DFT results

Calculations on SrAgBi [Pnma] with r²SCAN+rVV10 yield an electrons per atom (filled shells, Ag 4d) of 9.9, a band centre from the Fermi level (filled shells, Ag 4d) of -5.32 eV, an electrons per atom (filled shells, Bi 6s) of 1.8, a band centre from the Fermi level (filled shells, Bi 6s) of -11.36 eV, an electrons per atom (filled shells, Bi 6p) of 4.6 and a band centre from the Fermi level (filled shells, Bi 6p) of -2.62 eV.